DFT results

formula & space group & system & theory & remark & result \\
\hline
Y5Ge1.5Si1.5 & P63/mcm & random alloy & r²SCAN & - & mean atomic volume 25.0 A^3/atom \\
monoclinic HfO$_{2}$ & - & Si$_{Hf}$-In$_{Hf}$ & HSE06 & some electrons of In_Hf–Si_Hf(-2) may be the host's own & transition level ε(2−/−) measured from the VBM 4.90 eV; transition level ε(2−/−) measured down from the CBM 0.79 eV \\
Ba8Ni6N7 & C2/c & (010) surface, ending in 2 Ba over 2 N & r²SCAN & - & mean tensile surface stress (τ$_{11}$ + τ$_{22}$)/2 0.8 N/m \\
aluminum nitride (AlN) & - & Mg$_{Al}$-Ga$_{Al}$ & HSE06 & - & transition level ε(−/0) measured from the VBM 0.72 eV; transition level ε(−/0) measured down from the CBM 4.88 eV \\
(001)-oriented La$_{6}$SiSe$_{2}$S$_{3}$ surface & No. 12 & terminated by a half-occupied layer of S, with La and Se beneath & r²SCAN+rVV10 & - & WF 3.26 eV \\
potassium copper niobium selenide (KCu$_{2}$NbSe$_{4}$) & No. 40 & Nb$_{Cu}$, 4b (0.25 0.39 0.25), allowed μ$_{i}$ giving the lowest defect E$_{form}$ & r²SCAN+rVV10 with HSE06 band edges & - & formation energy in the +2 charge state with the Fermi level at the valence band maximum 1.38 eV; formation energy in the +1 charge state with the Fermi level at the valence band maximum 1.55 eV; formation energy in the 0 charge state with the Fermi level at the valence band maximum 2.51 eV; formation energy in the -1 charge state with the Fermi level at the valence band maximum 4.32 eV \\
(100)-oriented anticotunnite Li$_{2}$O surface & - & Li-terminated, with Li and 2 O beneath, from the bulk band edges & r²SCAN & - & E$_{vac}$ − E$_{CBM}$ -2.76 eV \\
barium gallium selenide (BaGa$_{2}$Se$_{4}$) & No. 66 & V$_{Se}$, Wyckoff position 8l (0.24, 0.91, 0) & r²SCAN+rVV10 with HSE06 band edges & - & transition level ε(+/2+) measured from the VBM 0.89 eV; transition level ε(+/2+) measured down from the CBM 1.92 eV; transition level ε(0/+) measured from the VBM 1.10 eV; transition level ε(0/+) measured down from the CBM 1.71 eV; transition level ε(−/0) measured from the VBM 2.62 eV; transition level ε(−/0) measured down from the CBM 0.19 eV \\
FrAs$_{2}$S$_{4}$ & No. 2 & - & r²SCAN+rVV10 & - & exfoliation energy E$_{exf}$ with the layer frozen at its bulk geometry 58.4 meV Å⁻²; basal spacing of the crystal 9.44 angstrom; distance of closest approach between atoms of different layers 2.73 angstrom \\
indium gallium phosphide (In$_{7}$GaP$_{8}$) & No. 216 & V$_{P}$, at (0.88, 0.88, 0.88) on a 16e lattice site & r²SCAN+rVV10 with HSE06 band edges & - & unpaired electron number in the q = +1 state 0.00; unpaired electron number in the q = 0 state 1; unpaired electron number in the q = -1 state 0.00 \\
scandium selenide (Sc$_{2}$Se$_{3}$) & No. 15 & (010) surface, ScSe$_{2}$-terminated, with Sc$_{2}$Se$_{2}$ beneath, from the bulk band edges & HSE06 & - & E$_{vac}$ − E$_{CBM}$ 4.33 eV \\
hafnium zirconium oxide (HfZrO$_{4}$) & No. 7 & Y$_{Zr}$-Al$_{Hf}$, ordered alloy phase & HSE06 & - & μ$_{spin}$(q = -2) 0 μ_B \\
(010)-oriented Zn$_{3}$Se$_{2}$S surface & No. 9 & Zn$_{2}$SeS-terminated, with Zn$_{2}$Se$_{2}$ beneath, from the bulk band edges & HSE06 & - & E$_{vac}$ − E$_{CBM}$ 3.65 eV \\
(001)-oriented Sr$_{4}$(CN$_{2}$)N$_{2}$ surface & No. 62 & Sr-terminated, with Sr and N beneath, from the bulk band edges & r²SCAN & - & E$_{vac}$ − E$_{CBM}$ 0.76 eV \\
Ag$_{3}$PSe$_{4}$ & No. 31 & V$_{Ag}$, 4b position, fractional coordinates 0.2, 0.28, 0.38 & r²SCAN with HSE06 band edges & - & transition level ε(−/0) measured from the VBM 0.11 eV; transition level ε(−/0) measured down from the CBM 1.29 eV \\
Sr$_{3}$TeS$_{2}$ & No. 71 & S$_{i}$ & HSE06 & - & transition level ε(2−/0) measured from the VBM 2.31 eV; transition level ε(2−/0) measured down from the CBM 0.33 eV \\
C19H20O & Cmc21 & self-trapped hole & r²SCAN+rVV10 & - & polaron stabilization energy 0.07 eV; trap level above the valence band edge 0.22 eV; distortion energy E$_{dist}$ 0.15 eV \\
AgCu$_{2}$PSe$_{4}$ & No. 121 & Mg$_{Cu}$ & HSE06 & further charges may be stable & transition level ε(0/+) measured from the VBM 1.24 eV; transition level ε(0/+) measured down from the CBM 0.01 eV \\
Ca2PdSi & R3m & - & r²SCAN+rVV10 & - & monolayer strain on release from the crystal 2.4 %; basal spacing of the crystal 7.49 angstrom; distance of closest approach between atoms of different layers 4.41 angstrom \\
barium calcium copper oxide (BaCaCuO$_{3}$) & No. 12 & (001) surface, Ba-terminated, with O beneath & r²SCAN & The ionisation energy lies outside the usual range, so it may be wrong & specific surface energy 0.88 J/m² \\
BaZn$_{3}$V$_{2}$O$_{8}$(OH)$_{2}$ & No. 166 & Vac$_{Zn}$ & r²SCAN with HSE06 band edges & By its imaginary polar vibration the perfect crystal would distort at 0 K, and these numbers are for the undistorted form & transition level ε(+/2+) measured from the VBM 0.24 eV; transition level ε(+/2+) measured down from the CBM 4.42 eV \\
(001)-oriented In$_{2}$GeSe surface & No. 122 & terminated by a half-occupied layer of In, with GeSe beneath, from the bulk band edges & r²SCAN+rVV10 & - & E$_{vac}$ − E$_{CBM}$ 4.53 eV \\
Na3GaF6 & P21/c & (001) surface, ending in Na over F & r²SCAN & - & height of occupied surface states above the valence-band maximum (VBM) 0.29 eV; depth of empty surface states below the conduction band minimum 0.11 eV; mean tensile surface stress (τ$_{11}$ + τ$_{22}$)/2 -0.1 N/m \\
copper magnesium gallium sulfide (CuMg$_{2}$GaS$_{4}$) & No. 121 & - & r²SCAN with HSE06 band edges & - & p-type doping limit above the VBM 0.73 eV; n-type pinning energy below the conduction band minimum 0.83 eV \\
C$_{16}$H$_{8}$F$_{4}$N$_{2}$S$_{2}$ & No. 14 & small electron polaron & r²SCAN+rVV10 & - & polaron stabilization energy 0.16 eV; E$_{c}$ − E$_{t}$ 0.50 eV; distortion energy E$_{dist}$ 0.34 eV \\
YZn3N3 & P63/mmc & Cr on Zn's site, site 4f at 1/3 2/3 0.63 & r²SCAN with HSE06 band edges & - & transition level ε(3+/4+) measured from the VBM 0.15 eV; transition level ε(3+/4+) measured down from the CBM 1.69 eV; transition level ε(2+/3+) measured from the VBM 0.19 eV; transition level ε(2+/3+) measured down from the CBM 1.65 eV; transition level ε(+/2+) measured from the VBM 0.95 eV; transition level ε(+/2+) measured down from the CBM 0.90 eV \\
Co-Sn compound CoSn$_{2}$ & No. 140 & (101) surface, Sn-terminated, with Co beneath & r²SCAN & - & mean tensile surface stress (τ$_{11}$ + τ$_{22}$)/2 1.6 N/m \\
(010)-oriented CsSbS$_{2}$ surface & No. 14 & S-terminated, with Sb beneath & r²SCAN+rVV10 & - & outward shift δz of outer S atoms with respect to mid-slab -0.20 angstrom \\
(101)-oriented double perovskite Sr$_{2}$NiReO$_{6}$ surface & - & terminated by a half-occupied layer of Ni, with O beneath & r²SCAN & - & specific surface energy 0.90 J/m² \\
Sr-Au compound SrAu$_{2}$ & No. 74 & (001) surface, terminated by 2 Au, with Sr beneath & r²SCAN & - & mean tensile surface stress (τ$_{11}$ + τ$_{22}$)/2 0.9 N/m \\
Sr-Mg-Pd compound SrMg$_{4}$Pd & No. 51 & (100) surface, Mg-terminated, with Mg and SrMgPd beneath & r²SCAN & - & WF 3.32 eV \\
barium terbium sulfide (BaTb$_{2}$S$_{4}$) & No. 62 & (100) surface, Ba-terminated, with S beneath, from the bulk band edges & r²SCAN+rVV10 & 4f levels left out & ionization potential 4.55 eV \\